Calculated properties

Compound	Space group	System	Method	Remark	Result
zinc-blende GaN	F-43m, #216	Sn-for-Ga substitution, sublattice concentration 1/16	PBEsol+D3(BJ)	doubtful	net magnetic moment of the simulation cell (spin only) 0.375 μ_B; largest atomic spin magnetic moment 0.025 μ_B
trigonal RbLiCu2Te2	P-3m1, #164	neutral Te on the Cu site, periodic cell with 24 atoms	GGA-PBE	doubtful: the moment doesn't fit the electron count, so bands are partly filled on this k-mesh	net magnetic moment of the simulation cell (spin only) 0.554 μ_B; largest atomic spin magnetic moment 0.093 μ_B
Sc4InN5	R-3m	neutral N interstitial, 30-atom cell	GGA-PBEsol	doubtful: the moment doesn't fit the electron count, so bands are partly filled on this k-mesh	net magnetic moment of the simulation cell (spin only) 0.763 μ_B; largest atomic spin magnetic moment 0.151 μ_B
monoclinic PtPdSe4	P2_1/c, #14	I-for-Se substitution (site 2 of 2), sublattice concentration 1/16	GGA-PBEsol	doubtful	net magnetic moment of the simulation cell (spin only) 0.000 μ_B; largest atomic spin magnetic moment 0.000 μ_B
CdSnSi2O7	C2	In substituting for Si, 1 in 6	GGA-PBEsol	-	net magnetic moment of the simulation cell (spin only) 0.999 μ_B; largest atomic spin magnetic moment 0.140 μ_B
cubic Cs2AgYF6	Fm-3m, #225	neutral Y vacancy defect, periodic cell with 40 atoms	HSE	-	net magnetic moment of the simulation cell (spin only) 2.999 μ_B; largest atomic spin magnetic moment 0.643 μ_B
α-Si3N4	-	Al-for-Si substitution (site 1 of 2), sublattice concentration 1/12	rSCAN	doubtful	net magnetic moment of the simulation cell (spin only) 0.499 μ_B; largest atomic spin magnetic moment 0.121 μ_B
M'-YTaO4	-	neutral Ta vacancy defect, periodic cell with 24 atoms	r²SCAN	-	net magnetic moment of the simulation cell (spin only) 5 μ_B; largest atomic spin magnetic moment 1.082 μ_B
ScAl2N3	P3m1	neutral N vacancy (next to 1 Al and 3 Sc), 24-atom cell	GGA-PBEsol	doubtful: the moment doesn't fit the electron count, so bands are partly filled on this k-mesh	net magnetic moment of the simulation cell (spin only) 0.874 μ_B; largest atomic spin magnetic moment 0.130 μ_B
trigonal W2Se3Te	P3m1, #156	Sb-for-Te substitution, sublattice concentration 1/4	GGA-PBE	doubtful: the moment doesn't fit the electron count, so bands are partly filled on this k-mesh	net magnetic moment of the simulation cell (spin only) 0.620 μ_B; largest atomic spin magnetic moment 0.105 μ_B
Si5GeN8	Pm	neutral Si vacancy (site 5 of 5), 28-atom cell	r²SCAN	-	net magnetic moment of the simulation cell (spin only) 4 μ_B; largest atomic spin magnetic moment 0.730 μ_B
rhombohedral Y2Sc3N5	R-3m, #166	neutral Y vacancy defect, periodic cell with 30 atoms	GGA-PBEsol	doubtful: the moment doesn't fit the electron count, so bands are partly filled on this k-mesh	net magnetic moment of the simulation cell (spin only) 1.609 μ_B; largest atomic spin magnetic moment 0.190 μ_B
tetragonal scheelite BiVO4	I4_1/a, #88	neutral Bi vacancy defect, periodic cell with 24 atoms	LDA	-	net magnetic moment of the simulation cell (spin only) 1 μ_B; largest atomic spin magnetic moment 0.450 μ_B
monoclinic GaAl2N3	Cm, #8	Hg-for-Ga substitution (site 1 of 2), sublattice concentration 1/6	PBEsol+D3(BJ)	doubtful: a missing or small moment may come from starting with too little spin, or none	net magnetic moment of the simulation cell (spin only) 0.000 μ_B; largest atomic spin magnetic moment 0.000 μ_B
B1 BaTe	-	neutral H interstitial, periodic cell with 32 atoms	r²SCAN	-	net magnetic moment of the simulation cell (spin only) 1 μ_B; largest atomic spin magnetic moment 0.202 μ_B
6H-SiC	-	P-for-Si substitution (site 2 of 3), sublattice concentration 1/24	GGA-PBE	doubtful	net magnetic moment of the simulation cell (spin only) 0.364 μ_B; largest atomic spin magnetic moment 0.020 μ_B
trigonal In2GaSbAs2	P3m1, #156	Si-for-Ga substitution (next to 3 As and 1 Sb), sublattice concentration 1/6	GGA-PBE	doubtful	net magnetic moment of the simulation cell (spin only) 0.493 μ_B; largest atomic spin magnetic moment 0.036 μ_B
trigonal GaAlN2	P3m1, #156	Si-for-Al substitution (site 3 of 3), 16.7% Si doping	GGA-PBEsol	doubtful	net magnetic moment of the simulation cell (spin only) 0.152 μ_B; largest atomic spin magnetic moment 0.032 μ_B
hexagonal WMoSe4	P-6m2, #187	As-for-Se substitution (next to 3 Mo), sublattice concentration 1/16	GGA-PBE	doubtful	net magnetic moment of the simulation cell (spin only) 0.000 μ_B; largest atomic spin magnetic moment 0.000 μ_B
KBBF (KBe2BO3F2)	R32	Ge substituting for B, 1 in 4	mBJ	-	net magnetic moment of the simulation cell (spin only) 1 μ_B; largest atomic spin magnetic moment 0.503 μ_B
tetragonal Ga2AsP	P-4m2, #115	neutral Ga vacancy defect (next to 4 P), periodic cell with 32 atoms	r²SCAN	doubtful	net magnetic moment of the simulation cell (spin only) 0.182 μ_B; largest atomic spin magnetic moment 0.017 μ_B
cubic Na3AsSe3	P2_13, #198	I-for-Se substitution, sublattice concentration 1/12	mBJ	-	net magnetic moment of the simulation cell (spin only) 1 μ_B; largest atomic spin magnetic moment 0.381 μ_B
monoclinic MnMoO4	P2/c, #13	neutral Mo vacancy defect, periodic cell with 24 atoms	LDA	not the ground state; doubtful: the moment doesn't fit the electron count, so bands are partly filled on this k-mesh	net magnetic moment of the simulation cell (spin only) 10.55 μ_B; largest atomic spin magnetic moment 2.071 μ_B
SiGe2N4	I-42d	neutral Si vacancy, 28-atom cell	r²SCAN	-	net magnetic moment of the simulation cell (spin only) 4 μ_B
rhombohedral BiFeO3	R3c	neutral Fe-on-Bi antisite, 30-atom cell	PBE+U	-	net magnetic moment of the simulation cell (spin only) 5.001 μ_B; largest atomic spin magnetic moment 4.231 μ_B
trigonal HfSnSSe3	P3m1, #156	neutral Se vacancy defect (site 3 of 3), periodic cell with 24 atoms	r2SCAN+D3(BJ)	doubtful: the moment doesn't fit the electron count, so bands are partly filled on this k-mesh	net magnetic moment of the simulation cell (spin only) 1.452 μ_B; largest atomic spin magnetic moment 0.218 μ_B
InAl3O6	R3	Pb substituting for Al (site 3 of 3), 1 in 12	PBE+D3(BJ)	-	net magnetic moment of the simulation cell (spin only) 0.926 μ_B; largest atomic spin magnetic moment 0.435 μ_B
monoclinic GaAlAs2	Cm, #8	neutral As vacancy defect (site 2 of 6), periodic cell with 36 atoms	GGA-PBEsol	doubtful	net magnetic moment of the simulation cell (spin only) 0.166 μ_B; largest atomic spin magnetic moment 0.011 μ_B
rhombohedral YSc3O6	R3, #146	Sn-for-Sc substitution (site 1 of 3), sublattice concentration 1/12	LDA	doubtful	net magnetic moment of the simulation cell (spin only) 0.480 μ_B; largest atomic spin magnetic moment 0.280 μ_B
hexagonal SnGe3	P6_3mc, #186	neutral Ge vacancy defect (next to 3 Ge and 1 Sn), periodic cell with 32 atoms	GGA-PBEsol	doubtful	net magnetic moment of the simulation cell (spin only) 0.105 μ_B; largest atomic spin magnetic moment 0.003 μ_B
cubic Y3Au3Sb4	I-43d, #220	neutral Sb vacancy defect, periodic cell with 40 atoms	HSEsol	-	net magnetic moment of the simulation cell (spin only) 1 μ_B; largest atomic spin magnetic moment 0.051 μ_B
1T-HfS2	P-3m1, #164	neutral H interstitial, periodic cell with 27 atoms	optB88-vdW	doubtful	net magnetic moment of the simulation cell (spin only) 0.209 μ_B; largest atomic spin magnetic moment 0.019 μ_B